Computed values

Formula	Symmetry	Theory	Remark	Relative energy vs. the sphalerite-type polymorph [meV per atom]
wurtzite magnesium selenide	P63mc, #186	PBEsol+D3	-	-5.80
GeSi	Pmma, #51	HSEsol	doubtful: it includes the strain energy of another functional's geometry	-3.27
wurtzite gallium antimonide	P63mc, #186	r²SCAN+rVV10	doubtful: it includes the strain energy of another functional's geometry	13.53
NiAs-type beryllium telluride	P63/mmc, #194	WC	doubtful: it includes the strain energy of another functional's geometry	407.8
CdO	Fm-3m	RPA@r²SCAN	-	-80.05